Ba2PbBi2 in Ibam was studied in DFT-PBEsol, where its calculated band gap equals 0.00 eV.
Within optB88-vdW, RbAu2PSe4 in I222 ((001) biaxial strain, ε = +1.5%) is found to have a calculated band gap of 1.32 eV.